Ta$_{6}$B$_{4}$AlSi (C2/m) / DFT (LDA) (remark: doubtful: the cell and its end members may not have kept one structure) / enthalpy of mixing ΔH$_{mix}$ from the P$\bar{3}$m1 end members Ta$_{3}$B$_{2}$Si and Ta$_{3}$B$_{2}$Al: 10.49 meV/atom